Computed values

AlB2-type CrB2 (P6/mmm), (11-20) surface, 7.4 Å film by DFT (PBEsol) → mean distance to the nearest neighbour 1.865 Å, distance between the film's outermost nuclei 6.069 Å, shortest distance between two atoms 1.681 Å
GaBAs2(11-20) (#160), 7.4 Å film by DFT (PBEsol) → mean distance to the nearest neighbour 2.149 Å, distance between the film's outermost nuclei 6.584 Å, shortest distance between two atoms 2.040 Å
NbTiGe2Si2(100) (#5), 4.3 Å film by DFT (PBE) → mean distance to the nearest neighbour 2.580 Å, distance between the film's outermost nuclei 3.201 Å, shortest distance between two atoms 2.552 Å
marcasite FeTe2(001) (#58), 5.8 Å film by DFT (PBE) (remark: doubtful) → mean distance to the nearest neighbour 2.404 Å, distance between the film's outermost nuclei 3.867 Å, shortest distance between two atoms 2.356 Å
AuCu3-type In3Sc(111) (#221), 5.1 Å film by DFT (PBEsol) → mean distance to the nearest neighbour 2.998 Å, distance between the film's outermost nuclei 2.829 Å, shortest distance between two atoms 2.998 Å
La2CdSnO6 (P21/c), (001) surface, 9.0 Å film by DFT (PBEsol) → mean distance to the nearest neighbour 2.126 Å, distance between the film's outermost nuclei 7.902 Å, shortest distance between two atoms 1.986 Å
TiSnS4 (titanium tin sulfide) (#12), atomically thin sheet, 2 layers by PBE+D3(BJ) → mean distance to the nearest neighbour 2.463 Å, height between the outermost atoms 8.625 Å, mean spacing of the layers 5.688 Å
CsCl-type MnV(110), 6.0 Å film by DFT (LDA) (remark: doubtful) → mean distance to the nearest neighbour 2.386 Å, distance between the film's outermost nuclei 3.953 Å, shortest distance between two atoms 2.346 Å
β-SnF2(001) (#19), 16.5 Å film by DFT (PBEsol) → mean distance to the nearest neighbour 2.078 Å, distance between the film's outermost nuclei 16.52 Å, shortest distance between two atoms 2.073 Å
Hf3Sb2S3(10-10) (#189), 12.5 Å film by DFT (PBEsol) → mean distance to the nearest neighbour 2.522 Å, distance between the film's outermost nuclei 10.96 Å, shortest distance between two atoms 2.282 Å
Pt2GeSi(100) (#31), 9.1 Å film by DFT (PBEsol) → mean distance to the nearest neighbour 2.415 Å, distance between the film's outermost nuclei 7.618 Å, shortest distance between two atoms 2.336 Å
Pd, slab cut parallel to the (10-10) plane, about 9 Å thick, with Co for the outermost Pd by DFT (PBEsol) → mean distance to the nearest neighbour 2.509 Å, height between the outermost atoms 6.607 Å, distance from a replaced site to the nearest atom of the rest of the film 2.509 Å